First-principles data

adsorbate-free Co(0001), surface Co atom (bonded to 9 Co, and to 2 C of the adsorbate; 0.2 Å above the adsorbate-free surface's top heavy atom) beside the adsorbed product of the step ZnEt2 → ZnEt* + Et*, coverage 1.19 per nm² by PBEsol ΔSCF on r2SCAN+rVV10 geometries (remark: its lab check passed, but had no case like this; its calibration, in a metal, may not carry over; the product may have lower forms; about the mean of a spin-split line) => core-level Co 2p3/2 binding energy (from the Fermi level, calibrated to one measured line) 778.23 eV